First-principles data

According to ωB97X-D3(BJ), the gas-phase oxidative addition Rh(C2H4)2(acac) + H2S -> RhH(C2H4)2(acac)(SH) (acac = acetylacetonate) (acac: acetylacetonate) has a Hirshfeld charge on the Rh in the product of 0.40 e.